{"compound": "a-InGaZnO₄ obtained at a quenching rate of 3 K ps⁻¹", "system": "O atom (bonded to 1 In and 3 Zn; 3.56 Å from the defect) at interstitial H (charge -1; as a hydroxyl; nearest metals Ga at 2.4 Å, Zn at 2.5 Å, Ga at 2.5 Å, Zn at 2.7 Å and Zn at 2.8 Å)", "method": "r2SCAN", "remark": "not checked against measurements; a learned potential made the glass; it may ionize in a larger cell; metals trap two of the electrons, and in HSE06 such forms are almost never as stable as charge +1; includes a lasting rearrangement of the glass; without the cell's charged background, about 0.2 eV higher per unit of positive charge; with the core hole its sign may differ", "O 1s binding energy shift in the initial-state approximation, relative to the O mean in the pristine film [eV]": -0.12, "initial-state oxygen 1s core-electron binding energy minus that of the same atom without the defect [eV]": -0.15}